When rhombohedral In3Ga4P3Sb4 (R3m, #160) (uniaxial strain ∥ [0001]: +1.5%) is calculated with PET-MAD-S 1.6 (machine-learned potential), the energy difference ΔE with respect to the unstrained lattice is 1.880 meV atom⁻¹ and the σ_uniaxial (tensile > 0) is 1.452 GPa.
When orthorhombic Cu3ClI2 (Imm2, #44) is calculated with r²SCAN, the directionally averaged hole effective mass (harmonic mean) is 0.610 m_0, the shear modulus (VRH average) is 14.84 GPa, the VRH Young's modulus is 40.21 GPa, the Poisson's ratio (Hill) is 0.355 and the speed of sound (longitudinal, polycrystalline) is 3.486 km/s.
When cubic PaRu2In (Fm-3m, #225) ((001) in-plane biaxial strain of -1.6%) is calculated with GGA-PBEsol (remark: doubtful: the average over energy may be far from the value at the Fermi level itself, and can even change the other way), the density of states within about 0.2 eV of the Fermi energy is 0.541 states/eV per atom and the avg. Fermi velocity v_F is 2.883 10⁵ m/s.
We ran GGA-PBEsol on trigonal RuCo2NiAl2 (P3m1, #156) and found that its min. optical phonon freq. at Γ (imag. as negative) is 161.0 1/cm.